Within r2SCAN, GdH2 (gadolinium dihydride) in Fm-3m is found to have a magnetic moment of 0.00 μB/atom. Within r2SCAN, Ca3Y5Ni4Si8 in Pm is found to have a magnetic moment of 0.00 μB/atom. NiMn2Cr2Se6 in P-31c was studied in r2SCAN, where its magnetic moment equals 1.27 μB/atom. Within r2SCAN, Ba4Bi3 in I-43d is found to have a magnetic moment of 0.00 μB/atom. Within r2SCAN, wurtzite InP in P63mc is found to have a magnetic moment of 0.00 μB/atom. EuGaHF4 in P4/nmm was studied in r2SCAN+rVV10 (remark: the magnetic order is undecided), where its magnetic moment equals 1.00 μB/atom. Li2GeO3 in Cmc21 was studied in r2SCAN+rVV10, where its magnetic moment equals 0.00 μB/atom. Fe2O(PO4) in C2/c was studied in r2SCAN+U, where its magnetic moment equals 0.00 μB/atom.